Computed values

LAK on r²SCAN geometries predicts that an H atom (of a hydroxyl; nearest O at 0.991 and 1.83 Å; its O has In at 2.15 Å (which has 6 O), In at 2.25 Å (6 O), In at 2.51 Å (6 O)) at interstitial H (charge +1; as a hydroxyl; nearest metals In at 2.5 Å, In at 2.7 Å, Ga at 2.7 Å, Ga at 2.9 Å and In at 3.1 Å) in amorphous InGaZnO4 (remark: such values missed their lab check, which had only other elements; a learned potential made the glass) has a ²H C_Q of 0.219 MHz and an EFG asymmetry parameter η of 0.06.